Relaxed structures from a DFT study of Ag at the coincidence interface of Mo(110) with two sheets of graphene

They can include metastable forms and reference structures, such as a clean host or a free molecule. Learned potentials proposed many of the starting structures, and made any amorphous part.

A slab (AgC88Mo96), relaxed in r2SCAN+rVV10 with the first 60 atoms held:
185
Lattice="1.8149 10.2666 0 -9.9819 5.1333 0 0 0 30.06" pbc="T T F"
C -5.473 10.73 9.573
C -4.086 11.024 9.614
C -4.894 8.398 9.722
C -5.863 9.403 9.737
C -6.438 11.729 9.739
C -3.52 8.694 9.757
C -3.122 10.023 9.778
C -3.699 12.345 9.825
C -6.036 13.057 9.795
C -4.665 13.352 9.801
C -5.284 7.086 10
C -2.564 7.698 10.038
C -6.088 4.4 10.061
C -4.325 6.07 10.112
C -2.96 6.374 10.145
C -7.204 9.109 10.107
C -1.772 10.313 10.148
C -7.791 11.437 10.077
C -6.99 14.052 10.092
C -4.173 2.376 10.19
C -4.732 4.732 10.185
C -8.411 5.111 10.191
C -7.046 5.419 10.156
C -6.639 6.76 10.165
C 1.209 7.289 10.248
C -1.184 7.99 10.241
C -8.188 10.099 10.226
C -3.769 3.719 10.337
C -2.386 4.034 10.342
C 0.403 4.657 10.347
C -1.989 5.363 10.343
C -0.193 6.996 10.321
C -8.987 7.451 10.337
C -7.604 7.77 10.289
C -0.783 9.33 10.274
C -1.373 11.651 10.318
C -8.371 13.76 10.276
C -1.795 1.696 10.385
C 0.005 3.324 10.447
C -0.593 5.658 10.414
C -9.383 6.122 10.379
C 0.618 9.624 10.358
C -0.797 0.695 10.466
C -1.396 3.029 10.454
Mo -7.962 4.524 12.526
Mo -5.227 4.489 12.514
Mo -3.43 7.044 12.519
Mo -6.158 7.075 12.505
Mo -7.042 9.609 12.515
Mo -7.939 12.18 12.54
Mo -2.529 12.222 12.537
Mo -1.604 1.899 12.626
Mo -2.489 4.467 12.597
Mo 0.206 4.518 12.61
Mo -8.897 7.095 12.6
Mo -0.707 7.073 12.592
Mo -4.327 9.641 12.594
Mo -1.64 9.649 12.56
Mo 1.114 9.608 12.603
Mo -5.235 12.199 12.588
Ag -5.585 10.769 3.942
C -5.443 10.806 6.425
C -4.455 9.793 6.475
C -3.083 10.105 6.537
C -5.036 12.143 6.532
C -4.863 8.468 6.587
C -2.107 9.099 6.616
C -6.824 10.496 6.551
C -2.683 11.435 6.633
C -7.797 11.505 6.623
C -3.665 12.442 6.638
C -7.392 12.836 6.635
C -6.017 13.143 6.632
C 0.817 6.065 6.745
C -0.162 7.071 6.74
C -3.884 7.465 6.686
C -2.511 7.77 6.671
C -6.235 8.166 6.694
C 0.241 8.4 6.722
C -7.218 9.171 6.693
C -0.737 9.407 6.715
C -8.368 13.839 6.739
C -5.081 3.498 6.796
C -7.432 4.2 6.774
C -6.059 4.505 6.818
C -5.657 5.835 6.845
C -4.285 6.141 6.824
C -6.635 6.842 6.832
C -1.534 6.766 6.778
C -0.338 10.733 6.825
C -1.319 11.738 6.812
C -0.781 0.77 6.93
C -2.733 2.798 6.943
C -3.712 3.804 6.912
C 0.417 4.74 6.869
C -3.308 5.135 6.91
C -8.409 5.204 6.875
C -1.935 5.441 6.903
C -8.006 6.534 6.918
C -8.584 8.868 6.864
C -7.967 15.166 6.859
C -0.378 2.099 7.006
C -1.359 3.105 7.012
C -0.955 4.436 6.965
C -8.985 7.54 6.963
Mo -6.163 3.215 14.708
Mo -3.447 3.212 14.74
Mo -7.05 5.778 14.701
Mo -4.333 5.789 14.697
Mo -2.513 8.336 14.733
Mo 0.204 8.344 14.741
Mo -7.935 8.355 14.732
Mo -5.224 8.352 14.702
Mo -8.848 10.924 14.735
Mo -6.142 10.929 14.714
Mo -3.435 10.903 14.724
Mo -0.723 10.904 14.747
Mo -7.059 13.487 14.734
Mo -0.7 3.216 14.78
Mo -9.772 5.78 14.768
Mo -1.61 5.783 14.761
Mo -1.616 1.932 16.973
Mo -7.956 4.495 16.957
Mo -5.245 4.502 16.955
Mo -2.526 4.503 16.963
Mo 0.214 4.498 16.97
Mo -8.859 7.061 16.963
Mo -6.141 7.063 16.954
Mo -3.431 7.068 16.955
Mo -0.698 7.061 16.969
Mo -7.048 9.631 16.96
Mo -4.335 9.632 16.953
Mo -1.614 9.628 16.967
Mo 1.109 9.633 16.971
Mo -7.957 12.2 16.964
Mo -5.238 12.198 16.955
Mo -2.525 12.2 16.964
Mo -6.149 3.218 19.192
Mo -3.429 3.216 19.193
Mo -0.702 3.215 19.19
Mo -9.775 5.782 19.191
Mo -7.053 5.782 19.192
Mo -4.333 5.782 19.191
Mo -1.611 5.781 19.19
Mo -7.957 8.348 19.193
Mo -5.238 8.346 19.191
Mo -2.519 8.349 19.189
Mo 0.205 8.348 19.197
Mo -8.866 10.914 19.197
Mo -6.144 10.914 19.19
Mo -3.428 10.916 19.191
Mo -0.706 10.916 19.198
Mo -7.052 13.481 19.19
Mo -1.61 1.931 21.426
Mo -7.961 4.5 21.426
Mo -5.24 4.498 21.426
Mo -2.517 4.497 21.427
Mo 0.205 4.499 21.426
Mo -8.869 7.066 21.427
Mo -6.146 7.065 21.425
Mo -3.425 7.063 21.426
Mo -0.703 7.066 21.428
Mo -7.053 9.63 21.426
Mo -4.331 9.631 21.425
Mo -1.61 9.633 21.427
Mo 1.113 9.631 21.428
Mo -7.961 12.197 21.427
Mo -5.24 12.199 21.425
Mo -2.519 12.2 21.426
Mo -6.148 3.216 23.556
Mo -3.425 3.216 23.554
Mo -0.702 3.215 23.555
Mo -9.777 5.782 23.555
Mo -7.055 5.78 23.556
Mo -4.331 5.783 23.556
Mo -1.61 5.781 23.555
Mo -7.961 8.347 23.554
Mo -5.238 8.348 23.556
Mo -2.519 8.35 23.556
Mo 0.205 8.348 23.555
Mo -8.868 10.914 23.554
Mo -6.145 10.914 23.555
Mo -3.426 10.916 23.555
Mo -0.703 10.916 23.554
Mo -7.053 13.481 23.556

A slab (AgC88Mo96), relaxed in r2SCAN+rVV10 with the first 60 atoms held:
185
Lattice="1.8149 10.2666 0 -9.9819 5.1333 0 0 0 30.06" pbc="T T F"
C -5.473 10.73 9.573
C -4.086 11.024 9.614
C -4.894 8.398 9.722
C -5.863 9.403 9.737
C -6.438 11.729 9.739
C -3.52 8.694 9.757
C -3.122 10.023 9.778
C -3.699 12.345 9.825
C -6.036 13.057 9.795
C -4.665 13.352 9.801
C -5.284 7.086 10
C -2.564 7.698 10.038
C -6.088 4.4 10.061
C -4.325 6.07 10.112
C -2.96 6.374 10.145
C -7.204 9.109 10.107
C -1.772 10.313 10.148
C -7.791 11.437 10.077
C -6.99 14.052 10.092
C -4.173 2.376 10.19
C -4.732 4.732 10.185
C -8.411 5.111 10.191
C -7.046 5.419 10.156
C -6.639 6.76 10.165
C 1.209 7.289 10.248
C -1.184 7.99 10.241
C -8.188 10.099 10.226
C -3.769 3.719 10.337
C -2.386 4.034 10.342
C 0.403 4.657 10.347
C -1.989 5.363 10.343
C -0.193 6.996 10.321
C -8.987 7.451 10.337
C -7.604 7.77 10.289
C -0.783 9.33 10.274
C -1.373 11.651 10.318
C -8.371 13.76 10.276
C -1.795 1.696 10.385
C 0.005 3.324 10.447
C -0.593 5.658 10.414
C -9.383 6.122 10.379
C 0.618 9.624 10.358
C -0.797 0.695 10.466
C -1.396 3.029 10.454
Mo -7.962 4.524 12.526
Mo -5.227 4.489 12.514
Mo -3.43 7.044 12.519
Mo -6.158 7.075 12.505
Mo -7.042 9.609 12.515
Mo -7.939 12.18 12.54
Mo -2.529 12.222 12.537
Mo -1.604 1.899 12.626
Mo -2.489 4.467 12.597
Mo 0.206 4.518 12.61
Mo -8.897 7.095 12.6
Mo -0.707 7.073 12.592
Mo -4.327 9.641 12.594
Mo -1.64 9.649 12.56
Mo 1.114 9.608 12.603
Mo -5.235 12.199 12.588
Ag -4.25 9.65 3.951
C -4.352 9.713 6.444
C -2.97 10.025 6.547
C -5.339 10.728 6.466
C -4.931 12.056 6.539
C -4.758 8.38 6.587
C -1.998 9.017 6.636
C -6.711 10.416 6.552
C -7.687 11.423 6.616
C -3.557 12.358 6.642
C -7.284 12.753 6.633
C -5.91 13.059 6.626
C 0.925 5.982 6.739
C -0.053 6.988 6.745
C -3.777 7.381 6.698
C -2.403 7.687 6.685
C -6.129 8.082 6.693
C 0.35 8.317 6.734
C -7.109 9.088 6.677
C -0.628 9.324 6.736
C -2.575 11.353 6.656
C -8.26 13.756 6.743
C -4.974 3.414 6.797
C -7.324 4.116 6.766
C -5.952 4.421 6.815
C -5.55 5.75 6.847
C -4.178 6.057 6.834
C -1.426 6.683 6.787
C -6.528 6.758 6.832
C -8.475 8.785 6.847
C -0.229 10.65 6.844
C -1.21 11.655 6.836
C -0.671 0.687 6.938
C -3.604 3.721 6.92
C 0.526 4.657 6.86
C -8.301 5.12 6.868
C -3.201 5.052 6.92
C -1.827 5.358 6.91
C -7.899 6.45 6.911
C -7.859 15.082 6.86
C -0.268 2.017 7.007
C -2.624 2.715 6.956
C -1.25 3.022 7.017
C -0.846 4.353 6.965
C -8.876 7.457 6.954
Mo -6.163 3.215 14.708
Mo -3.447 3.212 14.74
Mo -7.05 5.778 14.701
Mo -4.333 5.789 14.697
Mo -2.513 8.336 14.733
Mo 0.204 8.344 14.741
Mo -7.935 8.355 14.732
Mo -5.224 8.352 14.702
Mo -8.848 10.924 14.735
Mo -6.143 10.929 14.714
Mo -3.435 10.903 14.724
Mo -0.723 10.904 14.747
Mo -7.059 13.487 14.734
Mo -0.7 3.216 14.78
Mo -9.772 5.78 14.768
Mo -1.61 5.782 14.761
Mo -1.616 1.932 16.972
Mo -7.956 4.495 16.957
Mo -5.245 4.502 16.955
Mo -2.526 4.503 16.963
Mo 0.214 4.498 16.97
Mo -8.859 7.061 16.963
Mo -6.141 7.063 16.954
Mo -3.431 7.068 16.955
Mo -0.698 7.061 16.969
Mo -7.048 9.631 16.96
Mo -4.335 9.632 16.953
Mo -1.614 9.628 16.967
Mo 1.109 9.633 16.971
Mo -7.957 12.2 16.964
Mo -5.238 12.198 16.955
Mo -2.525 12.2 16.964
Mo -6.149 3.218 19.192
Mo -3.429 3.216 19.193
Mo -0.702 3.215 19.19
Mo -9.775 5.781 19.191
Mo -7.053 5.782 19.192
Mo -4.333 5.782 19.191
Mo -1.611 5.781 19.19
Mo -7.957 8.348 19.193
Mo -5.238 8.346 19.191
Mo -2.519 8.349 19.189
Mo 0.205 8.348 19.196
Mo -8.866 10.914 19.197
Mo -6.144 10.914 19.19
Mo -3.428 10.916 19.191
Mo -0.706 10.915 19.198
Mo -7.053 13.481 19.19
Mo -1.61 1.931 21.426
Mo -7.961 4.5 21.426
Mo -5.241 4.498 21.426
Mo -2.517 4.497 21.426
Mo 0.205 4.499 21.426
Mo -8.869 7.066 21.427
Mo -6.146 7.065 21.425
Mo -3.425 7.063 21.425
Mo -0.703 7.066 21.428
Mo -7.053 9.629 21.426
Mo -4.331 9.631 21.425
Mo -1.61 9.632 21.427
Mo 1.113 9.631 21.428
Mo -7.961 12.197 21.427
Mo -5.24 12.199 21.425
Mo -2.519 12.2 21.426
Mo -6.148 3.216 23.556
Mo -3.425 3.216 23.554
Mo -0.702 3.215 23.555
Mo -9.777 5.782 23.555
Mo -7.055 5.78 23.555
Mo -4.331 5.783 23.555
Mo -1.61 5.781 23.554
Mo -7.961 8.347 23.554
Mo -5.238 8.348 23.556
Mo -2.519 8.349 23.555
Mo 0.205 8.348 23.555
Mo -8.869 10.913 23.554
Mo -6.145 10.914 23.555
Mo -3.426 10.916 23.555
Mo -0.703 10.916 23.554
Mo -7.053 13.48 23.556

A slab (AgC88Mo96), relaxed in r2SCAN+rVV10 with the first 60 atoms held:
185
Lattice="1.8149 10.2666 0 -9.9819 5.1333 0 0 0 30.06" pbc="T T F"
C -5.473 10.73 9.573
C -4.086 11.024 9.614
C -4.894 8.398 9.722
C -5.863 9.403 9.737
C -6.438 11.729 9.739
C -3.52 8.694 9.757
C -3.122 10.023 9.778
C -3.699 12.345 9.825
C -6.036 13.057 9.795
C -4.665 13.352 9.801
C -5.284 7.086 10
C -2.564 7.698 10.038
C -6.088 4.4 10.061
C -4.325 6.07 10.112
C -2.96 6.374 10.145
C -7.204 9.109 10.107
C -1.772 10.313 10.148
C -7.791 11.437 10.077
C -6.99 14.052 10.092
C -4.173 2.376 10.19
C -4.732 4.732 10.185
C -8.411 5.111 10.191
C -7.046 5.419 10.156
C -6.639 6.76 10.165
C 1.209 7.289 10.248
C -1.184 7.99 10.241
C -8.188 10.099 10.226
C -3.769 3.719 10.337
C -2.386 4.034 10.342
C 0.403 4.657 10.347
C -1.989 5.363 10.343
C -0.193 6.996 10.321
C -8.987 7.451 10.337
C -7.604 7.77 10.289
C -0.783 9.33 10.274
C -1.373 11.651 10.318
C -8.371 13.76 10.276
C -1.795 1.696 10.385
C 0.005 3.324 10.447
C -0.593 5.658 10.414
C -9.383 6.122 10.379
C 0.618 9.624 10.358
C -0.797 0.695 10.466
C -1.396 3.029 10.454
Mo -7.962 4.524 12.526
Mo -5.227 4.489 12.514
Mo -3.43 7.044 12.519
Mo -6.158 7.075 12.505
Mo -7.042 9.609 12.515
Mo -7.939 12.18 12.54
Mo -2.529 12.222 12.537
Mo -1.604 1.899 12.626
Mo -2.489 4.467 12.597
Mo 0.206 4.518 12.61
Mo -8.897 7.095 12.6
Mo -0.707 7.073 12.592
Mo -4.327 9.641 12.594
Mo -1.64 9.649 12.56
Mo 1.114 9.608 12.603
Mo -5.235 12.199 12.588
Ag -5.221 7 4.092
C -4.662 9.799 6.498
C -4.258 11.131 6.495
C -5.239 12.137 6.53
C -3.68 8.795 6.568
C -2.307 9.101 6.611
C -6.037 9.494 6.577
C -1.906 10.431 6.648
C -7.017 10.499 6.6
C -2.885 11.436 6.603
C -6.614 11.829 6.554
C -7.591 12.834 6.65
C -4.301 2.493 6.749
C -5.459 7.16 6.728
C 1.019 7.394 6.708
C -4.079 7.467 6.677
C -1.331 8.095 6.701
C -6.439 8.171 6.724
C 0.041 8.401 6.725
C -4.838 13.462 6.659
C -7.19 14.161 6.745
C -5.281 3.498 6.755
C -7.631 4.198 6.762
C -4.88 4.825 6.85
C -5.859 5.83 6.84
C 0.618 6.066 6.78
C -3.104 6.462 6.804
C -1.732 6.767 6.793
C 0.442 9.729 6.788
C -8.384 10.194 6.763
C -0.538 10.735 6.793
C -8.167 15.165 6.848
C -1.953 1.793 6.918
C -2.933 2.798 6.901
C -3.507 5.134 6.891
C -7.231 5.524 6.866
C -0.753 5.763 6.873
C -8.207 6.533 6.929
C -7.805 7.864 6.877
C -8.784 8.87 6.9
C -0.579 2.099 6.995
C -0.175 3.43 6.996
C -2.531 4.128 6.956
C -1.156 4.436 6.972
C -9.58 6.226 6.952
Mo -6.164 3.215 14.708
Mo -3.447 3.212 14.74
Mo -7.05 5.778 14.701
Mo -4.333 5.789 14.698
Mo -2.513 8.336 14.732
Mo 0.204 8.344 14.741
Mo -7.935 8.356 14.732
Mo -5.224 8.352 14.702
Mo -8.848 10.924 14.735
Mo -6.142 10.928 14.714
Mo -3.435 10.903 14.725
Mo -0.723 10.903 14.747
Mo -7.06 13.487 14.734
Mo -0.7 3.216 14.78
Mo -9.772 5.779 14.768
Mo -1.611 5.782 14.761
Mo -1.616 1.932 16.972
Mo -7.956 4.495 16.957
Mo -5.246 4.502 16.955
Mo -2.527 4.503 16.963
Mo 0.214 4.497 16.97
Mo -8.859 7.061 16.963
Mo -6.142 7.063 16.954
Mo -3.431 7.068 16.955
Mo -0.698 7.061 16.969
Mo -7.048 9.631 16.96
Mo -4.335 9.632 16.953
Mo -1.614 9.628 16.967
Mo 1.109 9.633 16.971
Mo -7.958 12.2 16.964
Mo -5.238 12.198 16.955
Mo -2.525 12.2 16.964
Mo -6.149 3.217 19.192
Mo -3.429 3.216 19.193
Mo -0.702 3.215 19.19
Mo -9.775 5.781 19.191
Mo -7.053 5.782 19.192
Mo -4.333 5.781 19.191
Mo -1.611 5.781 19.19
Mo -7.957 8.348 19.193
Mo -5.238 8.346 19.191
Mo -2.519 8.348 19.189
Mo 0.205 8.348 19.196
Mo -8.866 10.914 19.197
Mo -6.144 10.914 19.19
Mo -3.428 10.916 19.191
Mo -0.706 10.915 19.198
Mo -7.053 13.481 19.19
Mo -1.61 1.931 21.426
Mo -7.962 4.5 21.426
Mo -5.241 4.498 21.426
Mo -2.518 4.497 21.426
Mo 0.205 4.499 21.426
Mo -8.869 7.066 21.427
Mo -6.146 7.065 21.425
Mo -3.425 7.063 21.425
Mo -0.703 7.066 21.428
Mo -7.053 9.629 21.426
Mo -4.332 9.631 21.425
Mo -1.611 9.632 21.427
Mo 1.113 9.63 21.428
Mo -7.961 12.197 21.427
Mo -5.24 12.199 21.425
Mo -2.519 12.2 21.426
Mo -6.148 3.216 23.556
Mo -3.425 3.216 23.554
Mo -0.702 3.215 23.555
Mo -9.777 5.782 23.555
Mo -7.055 5.78 23.555
Mo -4.331 5.783 23.555
Mo -1.61 5.781 23.554
Mo -7.961 8.347 23.554
Mo -5.239 8.348 23.556
Mo -2.519 8.349 23.555
Mo 0.205 8.348 23.555
Mo -8.869 10.913 23.554
Mo -6.145 10.914 23.555
Mo -3.426 10.915 23.555
Mo -0.703 10.916 23.554
Mo -7.053 13.48 23.556

A slab (C88Mo96), relaxed in r2SCAN+rVV10 with the first 60 atoms held:
184
Lattice="1.8149 10.2666 0 -9.9819 5.1333 0 0 0 30.06" pbc="T T F"
C -5.473 10.73 9.573
C -4.086 11.024 9.614
C -4.894 8.398 9.722
C -5.863 9.403 9.737
C -6.438 11.729 9.739
C -3.52 8.694 9.757
C -3.122 10.023 9.778
C -3.699 12.345 9.825
C -6.036 13.057 9.795
C -4.665 13.352 9.801
C -5.284 7.086 10
C -2.564 7.698 10.038
C -6.088 4.4 10.061
C -4.325 6.07 10.112
C -2.96 6.374 10.145
C -7.204 9.109 10.107
C -1.772 10.313 10.148
C -7.791 11.437 10.077
C -6.99 14.052 10.092
C -4.173 2.376 10.19
C -4.732 4.732 10.185
C -8.411 5.111 10.191
C -7.046 5.419 10.156
C -6.639 6.76 10.165
C 1.209 7.289 10.248
C -1.184 7.99 10.241
C -8.188 10.099 10.226
C -3.769 3.719 10.337
C -2.386 4.034 10.342
C 0.403 4.657 10.347
C -1.989 5.363 10.343
C -0.193 6.996 10.321
C -8.987 7.451 10.337
C -7.604 7.77 10.289
C -0.783 9.33 10.274
C -1.373 11.651 10.318
C -8.371 13.76 10.276
C -1.795 1.696 10.385
C 0.005 3.324 10.447
C -0.593 5.658 10.414
C -9.383 6.122 10.379
C 0.618 9.624 10.358
C -0.797 0.695 10.466
C -1.396 3.029 10.454
Mo -7.962 4.524 12.526
Mo -5.227 4.489 12.514
Mo -3.43 7.044 12.519
Mo -6.158 7.075 12.505
Mo -7.042 9.609 12.515
Mo -7.939 12.18 12.54
Mo -2.529 12.222 12.537
Mo -1.604 1.899 12.626
Mo -2.489 4.467 12.597
Mo 0.206 4.518 12.61
Mo -8.897 7.095 12.6
Mo -0.707 7.073 12.592
Mo -4.327 9.641 12.594
Mo -1.64 9.649 12.56
Mo 1.114 9.608 12.603
Mo -5.235 12.199 12.588
C -4.65 9.263 6.519
C -4.246 10.594 6.469
C -6.603 11.293 6.521
C -5.227 11.601 6.48
C -3.671 8.258 6.608
C -2.297 8.564 6.618
C -6.023 8.958 6.613
C -1.894 9.895 6.614
C -7.004 9.964 6.612
C -2.872 10.901 6.56
C -7.58 12.299 6.6
C -4.825 12.929 6.591
C -5.268 2.966 6.703
C 1.031 6.858 6.689
C -1.32 7.559 6.715
C 0.053 7.865 6.702
C 0.455 9.194 6.735
C -0.525 10.2 6.743
C -2.473 12.226 6.697
C -7.177 13.628 6.671
C -5.804 13.933 6.69
C -4.869 4.29 6.836
C -7.218 4.99 6.827
C -5.845 5.299 6.843
C 0.631 5.532 6.797
C -1.721 6.233 6.834
C -5.443 6.628 6.805
C -4.071 6.934 6.752
C -6.421 7.635 6.775
C -8.37 9.66 6.788
C -8.154 14.632 6.782
C -1.94 1.258 6.877
C -2.921 2.263 6.868
C -3.497 4.599 6.913
C -0.741 5.229 6.907
C -9.568 5.69 6.911
C -3.095 5.929 6.857
C -8.194 5.997 6.912
C -7.791 7.328 6.899
C -8.77 8.335 6.927
C -0.567 1.563 6.972
C -0.162 2.894 7.007
C -2.519 3.592 6.962
C -1.144 3.9 6.996
Mo -6.164 3.215 14.708
Mo -3.447 3.212 14.74
Mo -7.05 5.778 14.701
Mo -4.333 5.789 14.698
Mo -2.513 8.336 14.733
Mo 0.204 8.344 14.741
Mo -7.935 8.356 14.732
Mo -5.224 8.352 14.702
Mo -8.848 10.924 14.735
Mo -6.142 10.929 14.715
Mo -3.435 10.903 14.725
Mo -0.723 10.903 14.748
Mo -7.059 13.487 14.735
Mo -0.7 3.216 14.78
Mo -9.772 5.779 14.768
Mo -1.611 5.782 14.761
Mo -1.616 1.932 16.973
Mo -7.956 4.495 16.957
Mo -5.245 4.502 16.956
Mo -2.526 4.503 16.963
Mo 0.214 4.498 16.97
Mo -8.859 7.061 16.963
Mo -6.141 7.063 16.955
Mo -3.431 7.069 16.956
Mo -0.698 7.061 16.97
Mo -7.048 9.631 16.961
Mo -4.335 9.632 16.953
Mo -1.614 9.628 16.967
Mo 1.109 9.633 16.971
Mo -7.957 12.2 16.965
Mo -5.238 12.198 16.955
Mo -2.525 12.2 16.965
Mo -6.149 3.218 19.193
Mo -3.429 3.216 19.194
Mo -0.702 3.215 19.191
Mo -9.775 5.782 19.192
Mo -7.053 5.782 19.193
Mo -4.333 5.782 19.192
Mo -1.611 5.781 19.191
Mo -7.957 8.348 19.194
Mo -5.238 8.347 19.192
Mo -2.519 8.349 19.19
Mo 0.205 8.348 19.197
Mo -8.866 10.914 19.197
Mo -6.144 10.914 19.191
Mo -3.428 10.916 19.192
Mo -0.706 10.916 19.198
Mo -7.052 13.481 19.191
Mo -1.61 1.931 21.427
Mo -7.961 4.5 21.427
Mo -5.24 4.498 21.427
Mo -2.517 4.497 21.427
Mo 0.205 4.499 21.427
Mo -8.869 7.066 21.428
Mo -6.146 7.065 21.426
Mo -3.425 7.063 21.426
Mo -0.703 7.066 21.428
Mo -7.053 9.63 21.426
Mo -4.331 9.631 21.426
Mo -1.61 9.633 21.428
Mo 1.114 9.631 21.429
Mo -7.961 12.197 21.428
Mo -5.24 12.199 21.426
Mo -2.519 12.2 21.427
Mo -6.148 3.216 23.557
Mo -3.425 3.216 23.555
Mo -0.702 3.215 23.556
Mo -9.777 5.782 23.556
Mo -7.055 5.78 23.556
Mo -4.331 5.783 23.556
Mo -1.61 5.782 23.555
Mo -7.961 8.347 23.555
Mo -5.238 8.348 23.557
Mo -2.519 8.35 23.556
Mo 0.205 8.348 23.556
Mo -8.868 10.914 23.555
Mo -6.145 10.914 23.556
Mo -3.426 10.916 23.556
Mo -0.703 10.916 23.555
Mo -7.053 13.481 23.557

A slab (AgC88Mo96), relaxed in r2SCAN+rVV10 with the first 60 atoms held:
185
Lattice="1.8149 10.2666 0 -9.9819 5.1333 0 0 0 30.06" pbc="T T F"
C -5.473 10.73 9.573
C -4.086 11.024 9.614
C -4.894 8.398 9.722
C -5.863 9.403 9.737
C -6.438 11.729 9.739
C -3.52 8.694 9.757
C -3.122 10.023 9.778
C -3.699 12.345 9.825
C -6.036 13.057 9.795
C -4.665 13.352 9.801
C -5.284 7.086 10
C -2.564 7.698 10.038
C -6.088 4.4 10.061
C -4.325 6.07 10.112
C -2.96 6.374 10.145
C -7.204 9.109 10.107
C -1.772 10.313 10.148
C -7.791 11.437 10.077
C -6.99 14.052 10.092
C -4.173 2.376 10.19
C -4.732 4.732 10.185
C -8.411 5.111 10.191
C -7.046 5.419 10.156
C -6.639 6.76 10.165
C 1.209 7.289 10.248
C -1.184 7.99 10.241
C -8.188 10.099 10.226
C -3.769 3.719 10.337
C -2.386 4.034 10.342
C 0.403 4.657 10.347
C -1.989 5.363 10.343
C -0.193 6.996 10.321
C -8.987 7.451 10.337
C -7.604 7.77 10.289
C -0.783 9.33 10.274
C -1.373 11.651 10.318
C -8.371 13.76 10.276
C -1.795 1.696 10.385
C 0.005 3.324 10.447
C -0.593 5.658 10.414
C -9.383 6.122 10.379
C 0.618 9.624 10.358
C -0.797 0.695 10.466
C -1.396 3.029 10.454
Mo -7.962 4.524 12.526
Mo -5.227 4.489 12.514
Mo -3.43 7.044 12.519
Mo -6.158 7.075 12.505
Mo -7.042 9.609 12.515
Mo -7.939 12.18 12.54
Mo -2.529 12.222 12.537
Mo -1.604 1.899 12.626
Mo -2.489 4.467 12.597
Mo 0.206 4.518 12.61
Mo -8.897 7.095 12.6
Mo -0.707 7.073 12.592
Mo -4.327 9.641 12.594
Mo -1.64 9.649 12.56
Mo 1.114 9.608 12.603
Mo -5.235 12.199 12.588
Ag -7.218 8.907 4.061
C -4.285 9.733 6.488
C -6.641 10.438 6.53
C -5.266 10.742 6.472
C -4.863 12.073 6.541
C -4.687 8.404 6.581
C -1.935 9.035 6.632
C -7.046 9.103 6.624
C -2.912 10.042 6.556
C -7.62 11.442 6.602
C -7.217 12.771 6.627
C -5.843 13.077 6.622
C 0.991 6 6.722
C 0.013 7.006 6.733
C -3.71 7.4 6.69
C -2.337 7.706 6.682
C -6.058 8.096 6.668
C 0.415 8.336 6.724
C -0.564 9.342 6.729
C -2.511 11.37 6.659
C -3.491 12.376 6.65
C -8.194 13.775 6.737
C -4.907 3.433 6.802
C -7.258 4.134 6.762
C -5.886 4.439 6.816
C -5.483 5.768 6.842
C -4.111 6.076 6.825
C -1.36 6.701 6.782
C -6.46 6.775 6.82
C -8.415 8.801 6.833
C -0.164 10.668 6.843
C -1.145 11.673 6.836
C -0.607 0.704 6.937
C -3.538 3.739 6.922
C 0.59 4.675 6.851
C -8.235 5.138 6.862
C -3.135 5.071 6.916
C -1.761 5.376 6.906
C -7.833 6.468 6.901
C -8.812 7.474 6.949
C -7.794 15.1 6.855
C -0.204 2.034 7.007
C -2.56 2.733 6.957
C -1.185 3.04 7.017
C -0.781 4.371 6.963
Mo -6.163 3.215 14.708
Mo -3.447 3.212 14.74
Mo -7.05 5.778 14.701
Mo -4.333 5.789 14.697
Mo -2.513 8.336 14.733
Mo 0.204 8.344 14.741
Mo -7.935 8.355 14.732
Mo -5.224 8.352 14.702
Mo -8.848 10.924 14.735
Mo -6.143 10.929 14.714
Mo -3.435 10.903 14.724
Mo -0.723 10.904 14.747
Mo -7.059 13.488 14.734
Mo -0.7 3.216 14.78
Mo -9.772 5.78 14.768
Mo -1.61 5.782 14.761
Mo -1.616 1.932 16.972
Mo -7.956 4.495 16.957
Mo -5.245 4.502 16.955
Mo -2.526 4.503 16.963
Mo 0.214 4.498 16.97
Mo -8.859 7.061 16.963
Mo -6.141 7.063 16.954
Mo -3.431 7.068 16.955
Mo -0.698 7.061 16.969
Mo -7.048 9.631 16.96
Mo -4.335 9.632 16.953
Mo -1.614 9.628 16.967
Mo 1.109 9.633 16.971
Mo -7.957 12.2 16.964
Mo -5.238 12.198 16.955
Mo -2.525 12.2 16.964
Mo -6.149 3.218 19.192
Mo -3.429 3.216 19.193
Mo -0.702 3.215 19.19
Mo -9.775 5.782 19.191
Mo -7.053 5.782 19.192
Mo -4.333 5.782 19.191
Mo -1.611 5.781 19.19
Mo -7.957 8.348 19.193
Mo -5.238 8.346 19.191
Mo -2.519 8.349 19.189
Mo 0.205 8.348 19.196
Mo -8.866 10.914 19.197
Mo -6.144 10.914 19.19
Mo -3.428 10.916 19.191
Mo -0.706 10.916 19.198
Mo -7.052 13.481 19.19
Mo -1.61 1.931 21.426
Mo -7.961 4.5 21.426
Mo -5.24 4.498 21.426
Mo -2.517 4.497 21.426
Mo 0.205 4.499 21.426
Mo -8.869 7.066 21.427
Mo -6.146 7.065 21.425
Mo -3.425 7.063 21.425
Mo -0.703 7.066 21.428
Mo -7.053 9.63 21.426
Mo -4.331 9.631 21.425
Mo -1.61 9.633 21.427
Mo 1.113 9.631 21.428
Mo -7.961 12.197 21.427
Mo -5.24 12.199 21.425
Mo -2.519 12.2 21.426
Mo -6.148 3.216 23.556
Mo -3.425 3.216 23.554
Mo -0.702 3.215 23.555
Mo -9.777 5.782 23.555
Mo -7.055 5.78 23.555
Mo -4.331 5.783 23.555
Mo -1.61 5.782 23.554
Mo -7.961 8.347 23.554
Mo -5.238 8.348 23.556
Mo -2.519 8.35 23.555
Mo 0.205 8.348 23.555
Mo -8.868 10.914 23.554
Mo -6.145 10.914 23.555
Mo -3.426 10.916 23.555
Mo -0.703 10.916 23.554
Mo -7.053 13.481 23.556
